1. TaNb2Si6 (space group I2_12_12_1), I212121 ordering, 33% unlike pairs: HSE06 (remark: doubtful: it includes the strain energy of another functional's geometry) configurational energy (C222 ordering taken as zero) 0.129 meV/atom
2. Pd4Ag3Al (space group I4/mmm): BLYP (remark: doubtful: it includes the strain energy of another functional's geometry) enthalpy of formation -0.3 eV atom⁻¹
3. Mg4Ag3Ge (space group R-3m): r2SCAN V/N 18 Å3/atom
4. ordered Zr2In0.5Ga0.5C (space group R-3m): HSE06 V/N 17 Å3/atom